Calculated properties

GGA-PBEsol run on fcc Ir (Fm-3m), (110) surface, 8.1 Å film finished: density of states within about 0.2 eV of the Fermi level = 1.159 states/eV per atom
PBEsol+U run on Ba2CuO3 (Immm), (001) surface, 12.9 Å film (remark: doubtful) finished: density of states within about 0.2 eV of the Fermi level = 0.118 states/eV per atom
DFT-LDA run on Ta2PdS6 (C2/m) finished: density of states within about 0.2 eV of the Fermi level = 0.155 states/eV per atom
DFT-LDA run on orthorhombic GePdPtSi (No. 31) finished: density of states within about 0.2 eV of the Fermi level = 0.247 states/eV per atom
GGA-PBEsol run on trigonal CN3Ta2W2 (No. 156) finished: density of states within about 0.2 eV of the Fermi level = 0.251 states/eV per atom, shear modulus (Hill average) = 231.0 GPa, Young's modulus (Hill average) = 575.9 GPa, elastic constant C11 = 679.5 GPa, elastic constant C12 = 201.4 GPa, elastic constant C13 = 211.3 GPa
GGA-PBE run on hexagonal ordered Hf0.5Zr0.5 (No. 187) finished: density of states within about 0.2 eV of the Fermi level = 0.911 states/eV per atom, mean Fermi velocity = 3.301 10⁵ m/s
RPBE run on CoCu2 (I4/mmm), (001) surface, 16.9 Å film finished: density of states within about 0.2 eV of the Fermi level = 0.853 states/eV per atom, spin polarisation near the Fermi level = -61.93 %, largest spin moment on one atom = 1.698 μB
PBE+D3(BJ) run on rock-salt InAs (Fm-3m), (001) surface, 11.3 Å film finished: density of states within about 0.2 eV of the Fermi level = 0.497 states/eV per atom
GGA-PBE run on orthorhombic Ge2PdPt (No. 31) finished: density of states within about 0.2 eV of the Fermi level = 0.284 states/eV per atom
revPBE run on HfZrTiN3 (Imm2), (010) surface, 8.9 Å film finished: density of states within about 0.2 eV of the Fermi level = 0.446 states/eV per atom
GGA-PBE run on tetragonal AlMn2Zn (No. 123), (110) facet, film 7.7 angstroms in thickness finished: density of states within about 0.2 eV of the Fermi level = 0.865 states/eV per atom, spin polarisation near the Fermi level = -35.67 %, largest spin moment on one atom = 3.246 μB
GGA-PBE run on rhombohedral ordered Zr0.5Ti0.5N (No. 166), (11-20) facet, film 4.7 angstroms in thickness (remark: doubtful) finished: density of states within about 0.2 eV of the Fermi level = 0.526 states/eV per atom
GGA-PBE run on trigonal Co2Rh (No. 164), (10-10) facet, film 9.0 angstroms in thickness finished: density of states within about 0.2 eV of the Fermi level = 1.314 states/eV per atom, spin polarisation near the Fermi level = -48.18 %, largest spin moment on one atom = 1.928 μB
GGA-PBE run on cubic AsMnPt (No. 216), (110) facet, film 4.2 angstroms in thickness finished: density of states within about 0.2 eV of the Fermi level = 0.692 states/eV per atom, spin polarisation near the Fermi level = 34.93 %, largest spin moment on one atom = 3.941 μB
PBE+rVV10L run on trigonal MoN2Ta (No. 164), (10-10) facet, film 5.0 angstroms in thickness (remark: doubtful) finished: density of states within about 0.2 eV of the Fermi level = 0.373 states/eV per atom
GGA-PBE run on B2 FeRh (Pm-3m), (110) surface, 10.6 Å film (remark: doubtful) finished: density of states within about 0.2 eV of the Fermi level = 0.821 states/eV per atom
GGA-PBEsol run on orthorhombic Ta2VW3 (No. 65), (010) facet, film 4.5 angstroms in thickness finished: density of states within about 0.2 eV of the Fermi level = 1.313 states/eV per atom
LDA+SOC run on molybdenum digermanide (MoGe2), (001)-oriented film, ca. 8 Å thick finished: density of states within about 0.2 eV of the Fermi level = 0.707 states/eV per atom
vdW-DF-cx run on orthorhombic ordered Hf0.5Ti0.5Si (No. 31), (100) facet, film 5.5 angstroms in thickness finished: density of states within about 0.2 eV of the Fermi level = 0.519 states/eV per atom
rev-vdW-DF2 run on NbBiCl (P3m1) finished: density of states within about 0.2 eV of the Fermi level = 0.598 states/eV per atom, mean Fermi velocity = 4.109 10⁵ m/s
GGA-PBE run on orthorhombic CN3Nb2V2 (No. 44) finished: density of states within about 0.2 eV of the Fermi level = 0.499 states/eV per atom
r2SCAN meta-GGA run on CuO (P42/mmc), (101) surface, 5.0 Å film finished: density of states within about 0.2 eV of the Fermi level = 0.559 states/eV per atom
GGA-PBEsol run on orthorhombic CoFeNi2 (No. 47), (110) facet, film 4.0 angstroms in thickness finished: density of states within about 0.2 eV of the Fermi level = 1.011 states/eV per atom, spin polarisation near the Fermi level = -60.66 %, largest spin moment on one atom = 2.771 μB
GGA-PBEsol run on orthorhombic NbSi4Ti (No. 22) finished: density of states within about 0.2 eV of the Fermi level = 0.255 states/eV per atom